Y6Al5InO18 (Cm) / HSE06 (remark: doubtful: it includes the strain energy of another functional's geometry) / mixing energy relative to YInO$_3$ and YAlO$_3$ in the P63cm structure: -1.481 meV per atom
Y$_2$AlInO$_6$ (Cm) / r²SCAN+D3(BJ)-ATM (remark: doubtful: it includes the strain energy of another functional's geometry) / mixing energy relative to YInO$_3$ and YAlO$_3$ in the P63cm structure: -4.881 meV per atom